BiYF6(100) surface (Fm-3m, no. 225), F-terminated, with YBiF4 beneath
functional: r²SCAN
surface energy: 0.4 J/m²

WMgO4(11-1) surface (P2/c, no. 13), O-terminated, with O and MgWO2 beneath
functional: r²SCAN
surface energy: 0.5 J/m²

BaSi2O5(10-1) surface (C2/c, no. 15), terminated by O (out of SiO), with Ba, a half layer of O, Si (out of SiO) and O beneath
functional: r²SCAN
surface energy: 1.2 J/m²

Sc8CN3 (R-3m), (0001) surface, ending in 4 Sc over CN3
functional: r²SCAN
surface energy: 1.4 J/m²

Y3Ge4(100) surface (Cmcm, no. 63), Y3Ge4-terminated, with Y3Ge4 beneath
functional: r²SCAN
surface energy: 1.3 J/m²

NiAs-type AlAs (P63/mmc), (10-10) surface, ending in half a plane of Al over As
functional: r²SCAN
surface energy: 0.8 J/m²

CoNbHfSi2(100) surface (C2/m, no. 12), Hf-terminated, with Si beneath
functional: r²SCAN
surface energy: 2.5 J/m²

CrScC2(0001) surface (P6_3/mmc, no. 194), terminated by a half layer of Sc, with C beneath
functional: r²SCAN
surface energy: 2.6 J/m²

Chevrel-phase Mo6TbS8(01-12) surface, S-terminated, with a half layer of S and Mo beneath
functional: r²SCAN
surface energy: 0.7 J/m²

CdPb6TeO10(011) surface (C222_1, no. 20), terminated by 2 Pb (out of Pb2O2), with 2 O (out of Pb2O2) and PbO beneath
functional: r²SCAN
surface energy: 0.4 J/m²

LaCa2SrTe4(001) surface (P2/m, no. 10), terminated by a half layer of SrCa, with 2 Te beneath
functional: r2SCAN+rVV10
surface energy: 0.9 J/m²

tetragonal Pb2CsCl5(101) surface, terminated by a half layer of Cl, with Cl and Pb beneath
functional: r2SCAN+rVV10
surface energy: 0.3 J/m²

In4Mg7Ba3(001) surface (C2/m, no. 12), terminated by a half layer of Mg, with Mg and Mg beneath
functional: r²SCAN
surface energy: 0.6 J/m²

Mo9Se11(10-11) surface (P6_3/m, no. 176), terminated by Se (out of MoSe), with Se, Mo (out of MoSe) and 2 Se beneath
functional: r²SCAN
surface energy: 0.3 J/m²

YAP (AlYO3), (100) surface plane, terminated by 2 O, with Y beneath
functional: r²SCAN
surface energy: 1.7 J/m²

MnMg4Te4Se(210) surface (I-4, no. 82), Mg-terminated, with Mg2MnTe4Se beneath
functional: r2SCAN+rVV10
surface energy: 0.5 J/m²

Fe3Ca2O8(-111) surface (P-1, no. 2), O-terminated, with O and O beneath
functional: r2SCAN+U
surface energy: 0.6 J/m²

BaCdSbF (P4/nmm), (100) surface, ending in BaCdSbF over BaCdSbF
functional: r2SCAN+rVV10
surface energy: 0.7 J/m²

Ag2Sr3(10-11) surface (R-3, no. 148), Ag-terminated, with Sr and Sr beneath
functional: r²SCAN
surface energy: 0.5 J/m²

BiNd2N(001) surface (P4/nmm, no. 129), Nd-terminated, with Bi beneath
functional: r2SCAN+rVV10
surface energy: 0.5 J/m²

LiSbF4 (P213), (110) surface, ending in F over Li
functional: r²SCAN
surface energy: 0.4 J/m²

Zr21S8(001) surface (I4/m, no. 87), Zr21S8-terminated, with Zr21S8 beneath
functional: r²SCAN
surface energy: 1.7 J/m²

anti-bixbyite Mg3N2(111) surface, terminated by 3 Mg, with 3 Mg and 6 Mg beneath
functional: r²SCAN
surface energy: 1.2 J/m²

ErMn2 (P63/mmc), (0001) surface, ending in half a plane of Mn over Er
functional: r²SCAN
surface energy: 1.6 J/m²

GaZn2Rh4Zr(101) surface (P4/mmm, no. 123), terminated by a half layer of Zn, with Rh beneath
functional: r²SCAN
surface energy: 2.2 J/m²

BaFe2Se3 (Pmc21), (010) surface, ending in Se over Se and 2 Fe
functional: r2SCAN+rVV10
surface energy: 0.6 J/m²

CrHgPb2O6(011) surface (P-1, no. 2), terminated by Pb (out of PbO), with O (out of PbO) and Hg beneath
functional: r2SCAN+rVV10
surface energy: 0.5 J/m²

ThAu2Si2 (I4/mmm), (001) surface, ending in half a plane of Au over Si
functional: r²SCAN
surface energy: 1.1 J/m²

B2 MgY(110) surface (Pm-3m, no. 221), MgY-terminated, with MgY beneath
functional: r²SCAN
surface energy: 1.1 J/m²

Ba2Si3O8(001) surface (P2_1, no. 4), O-terminated, with Ba beneath
functional: r²SCAN
surface energy: 1.2 J/m²

AuSc(110) surface (Pm-3m, no. 221), AuSc-terminated, with AuSc beneath
functional: r²SCAN
surface energy: 1.2 J/m²

cubic TiS2(111) surface, terminated by a half layer of Ti, with 4 S beneath
functional: r²SCAN
surface energy: 0.6 J/m²